First-principles data

Compound & System & Theory & Remark & Harmonic vibrational wavenumber ν̃ [cm⁻¹] \\
\hline
α-cristobalite SiO2(101) with 4.9 single silanols per nm² & gain peak (mostly the O-H stretch of hydrogen-bonded OH bonded to Si; the higher in wavenumber of 2 such) in the infrared difference spectrum (after less before, reacting groups only, field normal to the surface, 20 cm-1 line width) of the step O-H* + Hf(OiPr)4 → O-Hf(OiPr)3* + iPrOH, 1.6 nm² cell & r²SCAN+rVV10 & such values missed their lab check in r2SCAN+rVV10; the product may have lower forms & 3475 \\